Bis(tert-butylimido)bis(dimethylamido)molybdenum adsorbed on a full inhibitor layer of butanal (bound by butanal → C4H8O*; 0.9 per nm²) on a-Si3N4 slab terminated by NH2 (4.3 nm⁻²) and NH (4.3 nm⁻²) (1.16 nm² cell) was studied in r2SCAN+rVV10 (remark: crowded by its periodic images; one patch of a glass that a learned potential made; the slab has a lower form), where its nearest molecule-to-surface H-H distance equals 2.05 Å, its Δz of the precursor's Mo from the undisturbed layer's top heavy atom, positive above it equals -0.9 Å and its net charge of the adsorbed molecule by Bader charge analysis equals 0.00 e.

Within r2SCAN+rVV10, Ge2H6 adsorbed on NH2/OH/NH-terminated amorphous Si2N2O (1.7, 3.4 and 3.4 groups/nm², respectively) (1.18 nm² cell) (remark: one patch of a glass that a learned potential made; the slab has a lower form) is found to have a nearest molecule-to-surface H-H distance of 2.08 Å and a net charge of the adsorbed molecule by Bader charge analysis of 0.02 e.

Butanethiol adsorbed on Si(100)-(2×1) with two H per dimer, one on each dimer atom (1.18 nm² cell) was studied in r2SCAN+rVV10, where its nearest molecule-to-surface H-H distance equals 2.21 Å.

H2 adsorbed on a full inhibitor layer of butylphosphonic acid (bound by BuPO3H2 + OH* → PC4H10O3* + H2O; 3.4 per nm²) on a-SiO2 (4.1 OH/nm²) (1.45 nm² cell) was studied in r2SCAN+rVV10 (remark: one patch of a glass that a learned potential made; the slab has a lower form), where its nearest molecule-to-surface H-H distance equals 2.10 Å and its net charge of the adsorbed molecule by Bader charge analysis equals 0.01 e.

Tetrakis(ethylmethylamido)hafnium adsorbed on AlN(0001) fully covered by NH2 and NH3 in a 3:1 ratio, one per top Al site (1.00 nm² cell) was studied in r2SCAN+rVV10 (remark: crowded by its periodic images; the polar slab has an unscreened field), where its nearest molecule-to-surface H-H distance equals 2.17 Å and its net charge of the adsorbed molecule by Bader charge analysis equals -0.02 e.

Within r2SCAN+rVV10, H2 adsorbed on a full inhibitor layer of butylphosphonic acid (bound by BuPO3H2 + OH* → PC4H10O3* + H2O; 3.3 per nm²) on a-HfO2 (6.7 OH/nm²) (1.19 nm² cell) (remark: one patch of a glass that a learned potential made) is found to have a nearest molecule-to-surface H-H distance of 2.92 Å and a net charge of the adsorbed molecule by Bader charge analysis of 0.00 e.